Simulation summary

At the r2SCAN on r2SCAN+rVV10 geometries level, an Al atom (in CH3Al; bonded to C, and to 3 N of the surface) of reacted AlMe2Cl (split into CH3Al (on N), CH3 (on Si) and Cl (on Si)) on clean β-Si3N4(10-10) slab (coverage 0.76 per nm²) (remark: other products may be lower) shows a ground-state Bader charge of Al of 2.34 e, a QTAIM charge of Al in the presence of the core hole, including the hole's charge of 2.53 e and a ΔN_Bader of the adsorbate (core-hole state minus ground state, overestimates charge transfer) of 0.46.
According to r2SCAN on r2SCAN+rVV10 geometries, a surface Al atom (bonded to 7 Al, and to O and Mo of the adsorbate; 0.1 Å below the adsorbate-free surface's top heavy atom; one of 2 alike) beside reacted MoO2Cl2 (split into ClMo (on Al), 2 × O (on Al) and Cl (on Al)) on bare Al(111) (coverage 0.91 per nm²) (remark: other products may be lower) has a ground-state Bader charge of Al of 0.92 e and a QTAIM charge of Al in the presence of the core hole, including the hole's charge of -0.73 e.
According to r2SCAN on r2SCAN+rVV10 geometries, a surface Al atom (bonded to 5 O; 1.6 Å below the adsorbate-free surface's top heavy atom) beside reacted NbCl5 (split into Cl4Nb (on Al and O) and Cl (on Al)) on clean (0001)-oriented α-Al2O3 surface (coverage 0.73 per nm²) (remark: other products may be lower) has a ground-state Bader charge of Al of 2.50 e and a QTAIM charge of Al in the presence of the core hole, including the hole's charge of 2.94 e.
At the r2SCAN level, substitutional Al on the Ta site in amorphous Cu50Ta50 (mean over sites) (remark: a learned potential made the glass) shows an Al Bader charge of 1.00 e, an atomic volume of Al from Bader analysis of 10.0 Å³, a magnetic moment of Al of 0.0 Bohr magnetons and a shortest interatomic distance from Al of 2.50 Å.
According to r2SCAN on r2SCAN+rVV10 geometries, a surface Al atom (bonded to 3 N, and to N of the adsorbate; 0.1 Å above the adsorbate-free surface's top heavy atom) beside the adsorbed product of the step SiMe3(NMe2) → SiMe3* + NMe2* on bare AlN(10-10) (coverage 1.08 per nm²) (remark: the product may have lower forms) has a ground-state Bader charge of Al of 2.41 e and a QTAIM charge of Al in the presence of the core hole, including the hole's charge of 2.71 e.
According to r2SCAN, Al on Zr's site next to a vacancy of O in monoclinic ZrO2 [P21/c] (charge -1, on the O site with 4 Zr at 2.15 to 2.27 Å, atom: Al with 5 O at 1.85 to 2.01 Å, part of the defect) (remark: the vacancy's electrons may be shared out unevenly) has a ground-state Bader charge of Al of 2.49 e.
At the r2SCAN on r2SCAN+rVV10 geometries level, a surface Al atom (bonded to 8 Ni and 6 Al; 2.1 Å below the surface's top heavy atom; one of 8 alike) of bare NiAl(110) shows a ground-state Bader charge of Al of 1.92 e and a QTAIM charge of Al in the presence of the core hole, including the hole's charge of 0.10 e.
At the r2SCAN on r2SCAN+rVV10 geometries level, a surface Al atom (bonded to 6 Ru and 4 Al, and to O of the adsorbate; level with the adsorbate-free surface's top heavy atom) beside intact adsorbed acetylacetone (enol) on bare (110) face of RuAl (coverage 1.00 per nm²) shows a ground-state Bader charge of Al of 2.02 e and a QTAIM charge of Al in the presence of the core hole, including the hole's charge of 0.85 e.